Computed values

According to PBEsol ΔSCF on r²SCAN+rVV10 geometries, an O atom (in C2H4O2; bonded to C, and to Si of the surface) of reacted acetic acid (inserted into a surface Si-Si bond) on Si(100)-(2×1):F with F–Si–Si–F dimers (adsorption density 0.85 nm⁻²) (remark: other products may be lower) has an O 1s core-electron binding energy (CEBE) from the adsorbate-free substrate's vacuum level on a scale anchored to one measured line of 538.04 eV.